compound	space group	system	theory	theoretical Eg (direct) [eV]	observed
orthorhombic barium metagermanate(001) surface	-	d_slab = 6.4 Å	LAK	4.255	-
In2GaAlSb4	Cm	(010) surface, 6.8 Å film	PW91	0.515	-
hafnium(IV) oxide (HfO2)	-	thin film exposing the (100) face, roughly 9 Å in thickness, outermost Hf sites occupied by Sn	hybrid DFT (HSE06)	2.187	-
BiSbS2I2	Pmc21	sheet, 2 layers	PBE+D3(BJ)	1.660	-
Cl2KTl	P-3m1	-	DFT (LDA)	3.365	-
AsGa2P	Pmn21	-	DFT (PBEsol)	1.042	GaP0.5As0.5 (alloy, F-43m): smallest direct gap = 2.04 eV (polycrystal, 1e+17 carriers per cm³, 300 K, electroreflectance)
strontium monosulfide (SrS)	-	thin film exposing the (001) face, roughly 9 Å in thickness, outermost Sr sites occupied by Pb	PBE+D3(BJ)	1.093	-
scheelite thorium orthogermanate(001) surface	-	d_slab = 11.5 Å	DFT (r2SCAN)	4.518	-